DFT results

bixbyite yttrium sesquioxide, V_O, total spin moment of 0 μB in the +2 charge state and 1 μB in the +1 charge state
functional: HISS
remark: such values missed their lab check
photon energy of vertical emission on electron capture at charge +2, if radiative: 1.72 eV
vertical defect-to-conduction-band transition energy, initial charge +1: 3.91 eV

amorphous InGaZnO4 (a-InGaZnO4), Ga atom (bonded to 4 O at 1.85 to 1.86 Å), undefected host, quenched structure no. 2
functional: LAK on r2SCAN geometries
remark: such values missed their lab check; a learned potential made the glass
C_Q (e²qQ/h) of ⁷¹Ga: 20.5 MHz

monoclinic HfO2 (P21/c), vacancy of Hf, net spin 1 μB at charge +1 and 0 μB at charge 0
functional: HSE06
remark: the same atoms are lower as another defect; such barriers missed their lab check, and real ones can be far lower
classical activation energy for electron capture at charge +1, from the CC diagram: 1.62 eV

fluorinated rutile SnO2(110) slab with 9.3 surface F per nm², reaction SnH2* + F* + H2(g) → SnH3* + HF(g) at a top Sn atom (originally bonded to 5 O and 1 F), cell area 1.29 nm²
functional: RPBE//r2SCAN+rVV10
remark: not checked against measurements; a state may be metastable; sensitive to the slab's thickness
reaction energy of ligand uptake: 0.82 eV

p(2×2) asymmetric-dimer reconstruction of bare Si(100), etch step (*Si)2(*SiBr)SiBr → (*Si)2SiBr2 + *Si (Br moving from its neighbour; once the site has reacted with 1 Br2), cell area 1.18 nm²
functional: RPBE//r2SCAN+rVV10
remark: r2SCAN+rVV10 missed its lab check on barriers; other bonds change too; the product isn't quite the equation's
reverse activation energy: 1.37 eV

adsorbed WHCl5 on W(110)
functional: rev-vdW-DF2
remark: a pose with a barely broken bond is lower; some starts fell apart, so it may be short-lived
net QTAIM charge on the adsorbate: -1.87 e
adsorption-induced work function shift Δφ for a surface area of 1.14 nm² per adsorbate: 0.34 eV
highest harmonic wavenumber of the adsorbate: 1568 cm^-1

wurtzite GaN co-doped with Li (12.5% of cation sites) and P (12.5% of cation sites), zero external stress, random alloy modelled by one Ga36Li6P6N48 SQS
functional: r2SCAN+rVV10
effective coordination number around N: 3.4
average bond length lav of N: 1.868 Å

zinc-blende indium monophosphide (F-43m, no. 216), Ta_In
functional: DD-RSH-CAM
nearest-neighbour Ta–P distance, charge state +2: 2.39 Å
off-centre displacement of the Ta atom at charge +2: 0.07 Å
nearest-neighbour Ta–P distance, charge state +1: 2.43 Å
off-centre displacement of the Ta atom at charge +1: 0.05 Å
nearest-neighbour Ta–P distance, charge state 0: 2.45 Å
off-centre displacement of the Ta atom at charge 0: 0.03 Å

non-crystalline Si3N4 with 4.3 surface NH2 and 4.3 surface NH per square nanometer, reaction N-H* + Ru(tmm)(CO)3 → N-Ru(CO)3(tmm·H)* (Ru(tmm)(CO)3 = tricarbonyl(trimethylenemethane)ruthenium) at a full inhibitor layer of butylamine (bound by BuNH2 → C4H11N*; 1.7 per nm²), 1.16 nm² supercell, gas pressure 10 Pa
functional: transition-state theory on ωB97M-V//r2SCAN+rVV10
remark: not checked against measurements; a higher saddle may lie on the way; an unconfirmed saddle; its edge-sharing tetrahedra may be unusually reactive; one patch of a glass that a learned potential made; other bonds change too; the slab has a lower form; with estimated vibrations
log10 of the back-reaction rate constant in s⁻¹ at 250 °C: -2.4

native-oxide model for ruthenium consisting of a disordered RuO2 layer on Ru(0001) with 3.8 OH per square nanometre, tetrakis(dimethylamido)hafnium adsorbed, 1.57 nm² supercell, gas pressure 10 Pa
functional: transition-state theory on optB88-vdW//r2SCAN+rVV10
remark: not checked against measurements; a structure isn't fully relaxed; includes a change of the surface's moments; includes a rearrangement of the surface; its electronic state is in doubt; one patch of a glass that a learned potential made
log₁₀ of the equilibrium fractional surface coverage of the undissociated molecule at 250 °C, reactions excluded: 0.0

bond scission of adsorbed SiCl4 that gives SiCl3* and Cl* on molybdenum (321)
functional: rev-vdW-DF2
remark: not checked against measurements
reaction energy for separately adsorbed reactants and products: -2.26 eV

amorphous In2O3 (a-In2O3), O atom (bonded to 4 In; 3.58 Å from the defect) at interstitial H (charge +1; as a hydroxyl; nearest metals In at 2.4 Å, In at 2.4 Å, In at 2.8 Å, In at 2.9 Å and In at 3.3 Å)
functional: LAK on r2SCAN geometries
remark: such values missed their lab check; a learned potential made the glass
oxygen-17 quadrupolar coupling C_Q: -1.01 MHz